{"formula": "Rh(COD)(Cp)(ads) → Rh(cyclo[CCHCHCHCH])(COD)(ads) + H(ads) on Rh(100)", "case": "cod: 1,5-cyclooctadiene", "xc": "harmonic transition-state theory on optB88-vdW//rev-vdW-DF2", "remark": "the same calculation in rev-vdW-DF2 missed its lab check on barriers; an adsorbate's ring lies on the surface, and has nearly left its metal", "log10 of the reverse rate constant in s⁻¹ at 300 °C, per site at unit coverages": -13.5}